Eu3Tl2 in P4/mbm
functional: r2SCAN+rVV10
bulk modulus: 32 GPa

InWO₂ in R3̄m
functional: r2SCAN
bulk modulus: 117 GPa

V₂Ru in I4/mmm
functional: r2SCAN+rVV10
bulk modulus: 259 GPa

ferroelectric perovskite cadmium titanium oxide in Pna2₁
functional: r2SCAN+rVV10
bulk modulus: 183 GPa
lab value: CdTiO3 (perovskite, Pnma): bulk modulus 212 GPa (adiabatic aggregate value)

SrScPt in P4/nmm
functional: r2SCAN
bulk modulus: 42 GPa

YCuZnAs₂ in P3m1
functional: r2SCAN+rVV10
bulk modulus: 90 GPa

Ir₃Ge₂ in Cmcm
functional: r2SCAN
bulk modulus: 249 GPa

ZrPd₆Au in P4/mmm
functional: r2SCAN
bulk modulus: 179 GPa